Computed values

Calculations on the electron-induced dipolar dissociation of gaseous Pd(OH)2 into Pd(OH)⁺ and OH⁻ with PBE0-D3(BJ)//ωB97X-D3(BJ) (remark: not checked against measurements) yield a thermochemical threshold energy at 0 K of 9.79 eV.